compound & case & functional & remark & result \\
\hline
a-InGaZnO4 cooled at a rate of 270 × 10¹² K/s & Zn atom (bonded to 4 O; 3.84 Å from the defect) at an O vacancy (charge +2; the missing O was bonded to 2 In and 1 Zn; nearest metals Zn at 2.0 Å, In at 2.5 Å, In at 2.6 Å, Zn at 2.8 Å and Zn at 3.0 Å) & HSE06 on r²SCAN geometries & such values missed their lab check; a learned potential made the glass; includes a lasting rearrangement of the glass & ⁶⁷Zn quadrupole coupling C_Q (eQV_zz/h) -29.0 MHz \\
amorphous In-Ga-Zn oxide (In:Ga:Zn = 1:3:6) & Zn atom (bonded to 4 O; 3.75 Å from the defect) at an O vacancy holding one H (charge -1; as H on metal; the missing O was bonded to 1 Ga and 3 Zn; nearest metals Zn at 1.4 Å, Zn at 1.4 Å, Zn at 1.6 Å, Zn at 3.4 Å and Zn at 3.4 Å) & r2SCAN meta-GGA & such values missed their lab check; a learned potential made the glass; metals trap two of the electrons, and in HSE06 such forms are almost never as stable as charge +1 & ⁶⁷Zn quadrupole coupling C_Q (eQV_zz/h) 21.4 MHz; ηQ 0.09 \\
amorphous In-Ga-Zn oxide (In:Ga:Zn = 5:1:6) & Zn atom (bonded to 4 O; to 5 O without the defect; 3.86 Å from the defect) at interstitial H (charge -1; as H on metal; nearest metals Zn at 1.7 Å, Zn at 1.7 Å, Zn at 1.8 Å, In at 2.9 Å and Zn at 3.3 Å) & LAK on r²SCAN geometries & such values missed their lab check; a learned potential made the glass; usually not the lowest form at this charge; includes a lasting rearrangement of the glass & ⁶⁷Zn quadrupole coupling C_Q (eQV_zz/h) -16.6 MHz \\
amorphous In-Ga-Zn oxide (In:Ga:Zn = 1:1:2) & Zn atom (bonded to 4 O; 3.07 Å from the defect) at interstitial H (charge -1; as H on metal; nearest metals Zn at 1.7 Å, Zn at 1.8 Å, Ga at 2.2 Å, Zn at 2.9 Å and Zn at 3.1 Å) & r2SCAN meta-GGA & such values missed their lab check; a learned potential made the glass; usually not the lowest form at this charge; includes a lasting rearrangement of the glass & ⁶⁷Zn quadrupole coupling C_Q (eQV_zz/h) 23.7 MHz; ηQ 0.59 \\
amorphous mixed oxide of indium, gallium and zinc in the atomic proportions 1:1:4 & Zn atom (neighbours O at 1.91, 1.96, 1.96 and 2.15 Å; nearest metal Zn at 2.87 Å; 2.56 Å from the defect) at interstitial H (charge +1; as a hydroxyl; nearest metals Zn at 2.5 Å, Zn at 2.5 Å, Zn at 2.6 Å, Zn at 2.7 Å and Ga at 3.2 Å) & HSE06 on r²SCAN geometries & such values missed their lab check; a learned potential made the glass & ⁶⁷Zn quadrupole coupling C_Q (eQV_zz/h) -22.6 MHz; ηQ 0.86 \\
amorphous mixed oxide of indium, gallium and zinc in the atomic proportions 2:1:1 & Zn atom (bonded to 4 O at 1.92 to 2.11 Å), undefected host, quenched structure no. 7 & HSE06 on r²SCAN geometries & such values missed their lab check; a learned potential made the glass & ⁶⁷Zn quadrupole coupling C_Q (eQV_zz/h) 22.8 MHz \\
amorphous mixed oxide of indium, gallium and zinc in the atomic proportions 4:2:3 & Zn atom (bonded to 4 O; to 5 O without the defect; 2.32 Å from the defect) at an O vacancy (charge +2; the missing O was bonded to 2 In, 1 Ga and 1 Zn; nearest metals In at 2.0 Å, Zn at 2.3 Å, Ga at 2.3 Å, In at 2.7 Å and In at 3.4 Å) & r2SCAN meta-GGA & such values missed their lab check; a learned potential made the glass; the structure isn't a minimum in HSE06 & ⁶⁷Zn quadrupole coupling C_Q (eQV_zz/h) 31.8 MHz; ηQ 0.27 \\
amorphous mixed oxide of indium, gallium and zinc in the atomic proportions 3:1:2 & Zn atom (bonded to 4 O; 3.00 Å from the defect) at interstitial H (charge +1; as a hydroxyl; nearest metals Zn at 2.3 Å, Zn at 2.4 Å, In at 2.6 Å, In at 2.6 Å and In at 2.8 Å) & LAK on r²SCAN geometries & such values missed their lab check; a learned potential made the glass & ⁶⁷Zn quadrupole coupling C_Q (eQV_zz/h) 28.6 MHz \\